DFT results

adsorbate-free Al(111) surface, ordered monolayer of the sulfonic acid C10H5F17O3S (R-SO3H → RSO3* + ½ H2, R = 1H,1H,2H,2H-perfluorodecyl), 2.9 molecules per nm², 1 per cell | rev-vdW-DF2 (remark: this kind of calculation missed its lab check; such tilts were far too large) | tail tilt angle θ from the surface normal 46 degrees
pristine RuAl(110), ordered monolayer of the phosphonic acid C4H11O3P (R-PO(OH)2 → RPO3* + H2, R = butyl), 3.99 molecules per nm², 1 per cell | rev-vdW-DF2 (remark: this kind of calculation missed its lab check; r2SCAN+rVV10's magnetism here may be an artefact; such tilts were far too large) | tail tilt angle θ from the surface normal 47 degrees
theta-TaN(0001) terminated by Ta, ordered monolayer of the thiol C6H6S (R-SH → RS* + ½ H2, R = phenyl), 3.36 molecules per nm², 1 per cell | rev-vdW-DF2 (remark: this kind of calculation missed its lab check; such tilts were far too large; a ring has leant over, and binds through its carbons) | tail tilt angle θ from the surface normal 65 degrees
bare TiO₂(110) in the rutile structure, ordered monolayer of the thiol C6H5F9S (R-SH → RS* + H*, R = 1H,1H,2H,2H-perfluorohexyl, H* on a surface anion), 2.61 molecules per nm², 1 per cell | rev-vdW-DF2 (remark: this kind of calculation missed its lab check; sensitive to the slab's thickness; such tilts were far too large) | tail tilt angle θ from the surface normal 52 degrees